DFT results

GaInS₂Se [Cm]
functional: hybrid DFT (HSE06)
remark: without LO-TO splitting
top zone-centre optical mode: 330 1/cm

AgB₂CuS₄ [I4̄], +2.4% equibiaxial strain in (100), other strain components zero
functional: PET-OMat-S+D3(BJ) (machine-learned potential)
remark: without LO-TO splitting
top zone-centre optical mode: 626 1/cm

Al₅Ni₄Ti [P4/mmm]
functional: PET-OMat-S (machine-learned potential)
remark: without LO-TO splitting
top zone-centre optical mode: 347 1/cm

AlBiO₂S [P4mm]
functional: r2SCAN+D3(BJ)
remark: without LO-TO splitting
top zone-centre optical mode: 586 1/cm